DFT results

Task: estimate the LDA result for ReW3 (R-3m, #166) (using the W3Mn cell parameters).
Answer: mean density of states in a window of roughly ±0.2 eV centred on EF 0.679 states/eV per atom and mean carrier speed at the Fermi energy 7.172 10⁵ m/s

Q: What does PET-OMAD-S (machine-learned potential) give for CuPt-ordered InGaP2 (R3m) (+1% biaxial strain in the (0001) plane)?
A: The V/N is 23 Å3/atom.

Q: What does rigid-ion Morse (force field) give for zinc metasilicate (R32, #155)?
A: The elastic stiffness constant C44 is 44.15 GPa, the Poisson's ratio νH in the Hill approximation is 0.349, the polycrystalline longitudinal sound velocity is 7.781 km/s, the polycrystalline shear wave velocity is 3.745 km/s and the Debye characteristic temperature from elastic data is 603.6 K.

Q: What does PBEsol give for HfCuSrO4 (I4mm, #107) (pressurized to 5 GPa)?
A: The mean density of states in a window of roughly ±0.2 eV centred on EF is 0.092 states/eV per atom.